First-principles data

BiLa2SbO8 [I-4] | mBEEF (remark: doubtful: it includes the strain energy of another functional's geometry) | energy of mixing from LaBiO4 and LaSbO4 in the I41/a structure 2.537 meV/atom